According to vdW-DF-cx, La2InSi2 [C2/m] (remark: doubtful: it includes the strain energy of another functional's geometry) has a formation energy per atom of -0.59 eV per atom.